DFT results

When tetragonal vanadium antimonide V₅Sb₄ (space group I4/m, No. 87) is calculated with r2SCAN+D3(BJ)+SOC, the N(E) within ~0.2 eV of EF is 0.665 states/eV per atom.
When the neutral Nb_Zr defect (site 1 of 3) in trigonal zirconium niobium aluminum carbide Zr₃NbAl₂C₂ (space group P3m1, No. 156) (supercell size: 32 atoms) is calculated with mBEEF, the N(E) within ~0.4 eV of EF is 0.361 states/eV per atom.
We ran DFT (r2SCAN) on tetragonal lutetium silver oxide LuAg₂O₄ (space group I4₁/a, No. 88) and found that its mean atomic volume is 12.2 Å³/atom.
When kieserite-type H₂NiSeO₅ is calculated with hybrid DFT (HSE06), the theoretical max. energy gap near EF is 4.826 eV, the theoretical HOMO-LUMO gap is 4.826 eV and the largest atomic spin magnetic moment is 1.750 Bohr magnetons.
We ran SevenNet-0 (machine-learned potential) on the neutral V_S defect (site 5 of 5) in trigonal ordered ZnS₀.₆₂₅Se₀.₁₂₅Te₀.₂₅ (space group P3m1, No. 156) (64-atom simulation cell, with respect to the elemental phases) and found that its formation enthalpy is 3.15 eV.
When the (110) surface of Ba2Sn3O8 (space group C2/m) (5.7 Å film) is calculated with DFT (r2SCAN), the electron affinity χ is 2.48 eV.
We ran vdW-DF-cx on BaCuPS4 (space group I-4) and found that its theoretical max. energy gap near EF is 2.115 eV and its theoretical HOMO-LUMO gap is 2.115 eV.
When orthorhombic Ti₂AgAu₃ intermetallic (space group Imma, No. 74) is calculated with PET-OMat-S (machine-learned potential), the mean atomic volume is 17.5 Å³/atom.
We ran DFT (r2SCAN) on the (100) face of tetragonal TaMo intermetallic (space group P4/nmm, No. 129) (slab thickness = 9.6 Å) and found that its work function is 3.84 eV.
When a sheet of VSnPtSe6 (space group Cm) (1 layer) is calculated with HSEsol, the theoretical VBM–CBM gap is 0.87 eV.
We ran PBEsol+DMFT on CuAu-type NiPt and found that its largest screened d-shell local moment in the paramagnetic phase is 0.306 Bohr magnetons and its largest instantaneous d-shell moment m_inst is 1.061 Bohr magnetons.
We ran DFT (r2SCAN) on the (101̄0) face of hexagonal manganese aluminum silicide MnAl₆Si₂ (space group P6̄2m, No. 189) (slab thickness = 11.8 Å) and found that its surface energy per unit area is 0.92 J/m^2.
When the Y_Sc defect in cubic LaScAl₂ intermetallic (space group Fm3̄m, No. 225) (sublattice concentration 1/8) is calculated with hybrid DFT (HSE06), the N(E) within ~0.4 eV of EF is 0.340 states/eV per atom.
When the neutral V_Mg defect (10-fold site) in hexagonal Mg₆AuBi₂ intermetallic (space group P6̄2m, No. 189) (27-atom simulation cell, with respect to the elemental phases) is calculated with DFT (LDA) (remark: doubtful: it includes the strain energy of another functional's geometry), the formation enthalpy is 1.42 eV.
When a neutral Zr vacancy (5-fold site) in Zr5Sb3Se (space group P63/mcm) (36-atom cell) is calculated with DFT (r2SCAN), the mean outward displacement of first-shell atoms from the defect site is -0.064 angstrom and the maximum host-atom displacement Δr_max is 0.154 angstrom.
We ran AM05 on CrSn2 (space group Fddd) (remark: not the ground state) and found that its magnetic moment per atom is 0.92 μ_B/atom.
When a neutral Te vacancy (site 2 of 2) in TlAsTe2 (space group R3m) (28-atom cell) is calculated with DFT (r2SCAN), the mean outward displacement of first-shell atoms from the defect site is 0.252 angstrom and the maximum host-atom displacement Δr_max is 0.313 angstrom.
We ran DFT (r2SCAN) on the (010) face of orthorhombic NbCoAl intermetallic (space group Pnma, No. 62) (slab thickness = 3.9 Å) and found that its average nearest-neighbor distance is 2.385 angstrom, its slab thickness between the outermost nuclei is 2.414 angstrom and its shortest interatomic contact is 2.333 angstrom.
We ran hybrid DFT (HSE06) on 3C-gallium(III) phosphide and found that its theoretical max. energy gap near EF is 2.259 eV and its theoretical HOMO-LUMO gap is 2.259 eV. In the lab, GaP (F-43m) shows a band gap of 2.26 eV (cubic, 300 K).
When the (010) surface of MgHg4SeTe4 (space group Imm2) (6.8 Å film) is calculated with DFT (r2SCAN), the average nearest-neighbor distance is 2.730 angstrom, the slab thickness between the outermost nuclei is 5.108 angstrom and the shortest interatomic contact is 2.528 angstrom.
When tetragonal plutonium oxychloride (space group P4/nmm, No. 129) is calculated with MS1, the largest atomic spin magnetic moment is 5.044 Bohr magnetons.
When a neutral B vacancy (site 1 of 2) in Ga4B2As5Sb (space group P3m1) (36-atom cell, from the pure elements) is calculated with DFT (LDA) (remark: doubtful: it includes the strain energy of another functional's geometry), the formation enthalpy is 0.53 eV.
We ran DFT (r2SCAN) on the Cu_Sn defect (site 1 of 2) in tetragonal cadmium tin telluride CdSn₃Te₄ (space group P4/mmm, No. 123) (sublattice concentration 1/12) and found that its N(E) within ~0.4 eV of EF is 0.254 states/eV per atom.
When the (010) face of orthorhombic NaSr₃Sb₂H (space group Immm, No. 71) (slab thickness = 12.2 Å) is calculated with HISS+SOC (remark: doubtful: it includes the strain energy of another functional's geometry), the surface energy per unit area is 0.69 J/m^2.